Computed values

formula; space group; system; method; result
RuCoIrPtSi8; No. 25; under biaxial strain of +1.2% in the (001) plane; r2SCAN meta-GGA; calculated band gap 0.0 eV
Fe3NiB2; No. 42; applied [100]–[010] shear of +2.4%; MACE-MPA-0 (machine-learned potential); "energy relative to the unstrained cell 1.866 meV/atom; shear stress 2.776 GPa"
L1₁-ordered PtCu; -; +1% (0001) biaxial strain, out-of-plane dimension fixed; MEAM (force field); "energy relative to the unstrained cell 4.276 meV/atom; mean in-plane stress, positive in tension 4.800 GPa"
BaSrSb4O12; No. 10; under biaxial strain of -1.5% in the (001) plane; DFT (PBE); "energy relative to the unstrained cell 6.013 meV/atom; mean in-plane stress, positive in tension -3.932 GPa"
Na6ZnGe2; No. 12; -; PET-OMAD-S (machine-learned potential); lowest optical phonon at the zone centre (negative if imaginary) 49.87 cm⁻¹
IrPtGeSi; No. 6; under biaxial strain of +1.5% in the (001) plane; DFT (PBE); "density of states within about 0.2 eV of the Fermi level 0.170 states/eV per atom; energy relative to the unstrained cell 6.207 meV/atom; mean in-plane stress, positive in tension 4.205 GPa"
CoPd3Si8; No. 47; -; MACE-MPA-0 (machine-learned potential); volume 15 Å³/atom
Co3Au3InSn; No. 25; -; DFT-LDA; formation energy 0.4 eV/atom
monoclinic tungsten diphosphide; -; applied [010]–[001] shear of +4.5%; DFT (PBEsol); "mean distance to the nearest neighbour 2.375 Å; shortest distance from P to its first shell of neighbours 2.187 Å; longest distance from P to its first shell of neighbours 2.789 Å"
ZrSiO4; I41/amd; +3% biaxial strain in the (100) plane, other dimensions held; DFT (PBE); "mean distance to the nearest neighbour 1.747 Å; shortest distance from Si to its first shell of neighbours 1.662 Å; longest distance from Si to its first shell of neighbours 1.666 Å"
Y3In2Al3N8; No. 8; under biaxial strain of -0.8% in the (001) plane; SevenNet-0 (machine-learned potential); "energy relative to the unstrained cell -0.725 meV/atom; mean in-plane stress, positive in tension -1.472 GPa"
PbSrNb2O6; No. 123; -; DFT (PBE); volume 13 Å³/atom